Task: estimate the HSE06@PBE result for Pb4SSe3 [P4/mmm].
Answer: calculated VBM–CBM gap 0.5 eV

Q: What does vdW-DF-cx give for PbBeSTe [R3m] (uniaxial strain ε = -2.4% along [11-20])?
A: The calculated VBM–CBM gap is 0.0 eV.

Task: estimate the HSE06@PBE result for ordered HfSn0.5Si0.5O4 [I-4m2] ((001) biaxial strain, ε_∥ = +3%, ε_⊥ = 0).
Answer: calculated VBM–CBM gap 4.8 eV

Task: estimate the HSE result for ordered ScGa0.5Al0.5S3 [R3].
Answer: calculated VBM–CBM gap 2.5 eV

Task: estimate the r²SCAN result for 3R-calcium digermanide [R-3m].
Answer: calculated VBM–CBM gap 0.0 eV

Task: estimate the HSE result for Nb2TiVS8 [Cm] (+3% biaxial strain in the (001) plane).
Answer: calculated VBM–CBM gap 0.0 eV

Task: estimate the HSE06@PBE result for InMgSe2I [P2/m].
Answer: calculated VBM–CBM gap 1.2 eV

Task: estimate the GGA-PBE result for Bi4Pt [P4/nbm] ([110], [001] shear strain component = +1.8%).
Answer: calculated VBM–CBM gap 0.0 eV

Q: What does GGA-PBEsol give for a sheet of copper monotelluride (CuTe) (strained +1% along both in-plane axes)?
A: The calculated VBM–CBM gap is 0.0 eV.

Q: What does GGA-PBE give for ScBiAl2O6 [I-42m] (at 5 GPa)?
A: The calculated VBM–CBM gap is 2.8 eV.

Task: estimate the HSE03 result for ordered In0.4Al0.6Bi [R3m].
Answer: calculated VBM–CBM gap 0.0 eV

Task: estimate the HSE06@PBE result for AgLi2Sb [Cmcm] ((001) plane strained biaxially by +0.8%).
Answer: calculated VBM–CBM gap 0.6 eV

Q: What does HSEsol give for AlBP2 [P-6m2]?
A: The calculated VBM–CBM gap is 0.6 eV.

Q: What does HSE give for In5GaSb6 [Pm] (+2.4% uniaxial strain along [010]) (remark: doubtful: the step to a band edge, which was taken from another method's bands, may not hold here)?
A: The calculated VBM–CBM gap is 0.2 eV.

Task: estimate the LAK result for a sheet of WMo2S4TeSe (+3% biaxial strain in its plane).
Answer: calculated VBM–CBM gap 1.3 eV

Task: estimate the HSE06@PBE result for rhombohedral perovskite cesium germanium chloride ((0001) plane strained biaxially by -1.5%).
Answer: calculated VBM–CBM gap 2.7 eV